Computed values

crystal, space group, case, theory, result
Rh3RuZr4, "P4/mmm, #123", -, r²SCAN, second-order elastic constant C11 224 GPa; second-order elastic constant C12 146 GPa; second-order elastic constant C13 170 GPa; second-order elastic constant C33 195 GPa; second-order elastic constant C44 47.2 GPa; second-order elastic constant C66 47.7 GPa
Ga7Mg3Pd4, "C2/m, #12", -, r²SCAN, Pd 4d electron count per atom (filled states) 9.3; occupied Pd 4d band center relative to the Fermi level -3.87 eV; Ga 4s electron count per atom (filled states) 1.2; occupied Ga 4s band center relative to the Fermi level -6.63 eV; Ga 4p electron count per atom (filled states) 2.3; occupied Ga 4p band center relative to the Fermi level -3.48 eV
AlAuLa2, "P2_1/m, #11", -, r²SCAN, unscreened intraband plasma energy 2.42 eV; smallest eigenvalue of the unscreened plasma frequency tensor 2.13 eV; lowest-energy plasmon 11.26 eV; −ε1/ε2 at 633 nm 0.28; solar absorptance αs (opaque) 42 %; visible light transmittance of a 10 nm film 27 %
Rb3Tl3HgF8, R-3m, -, r²SCAN, V/N 22.6 Å3/atom
B2Fe5Nb2W, "P4/mbm, #127", -, r²SCAN, B 2p electron count per atom (filled states) 2.7; occupied B 2p band center relative to the Fermi level -4.24 eV
Br4KRbSn, "I4mm, #107", -, HSE, calculated direct band gap 1.48 eV; calculated electronic band gap Eg with SOC included 1.29 eV; calculated lowest direct energy gap with spin–orbit effects 1.29 eV
O6SnV2, "P-31m, #162", -, r²SCAN, shear modulus G 114 GPa; tensile modulus 292 GPa; transverse contraction ratio 0.28; crystallographic density Dx 5.62 g/cm³; bulk modulus 224 GPa; A^U 0.13
SrAl12O19 (strontium hexaaluminate), "P6_3/mmc, #194", -, r²SCAN, electron DOS effective mass 0.45 m_e; Nc at 300 K 7.7e+18 cm^-3; energy separation between the two lowest conduction bands 0.07 eV; effective mass (holes) 1.8 m_e; mdh* 2.6 m_e; valence band effective density of states Nv at 300 K 1.1e+20 cm^-3
BaCu5La4O12, "P4/m, #83", -, r²SCAN, B/G 2.71; vl 5.32 km/s; transverse wave speed cT 2.64 km/s; Debye sound velocity vD 2.97 km/s; Debye temperature (ΘD) 375 K; theoretical minimum κL 1.1 W m-1 K-1
Co15Cu2Y2, "R-3m, #166", -, r²SCAN, Y local moment -0.23 μ_B; Cu local moment 0.04 μ_B
SbBr11, P-1, 121Sb Mössbauer spectrum, r²SCAN+rVV10, antimony isomer shift referenced to InSb 2.39 mm/s; Sb quadrupole coupling constant -4.79 mm/s; Vzz at the Sb nucleus 10.9 ×10²¹ V/m²; EFG asymmetry parameter η at the Sb site 0.19
K2LaO6Re, "Fm-3m, #225", -, r²SCAN, shortest Re–O distance 1.88 Å; shortest La–O distance 2.39 Å; shortest K–O distance 3.02 Å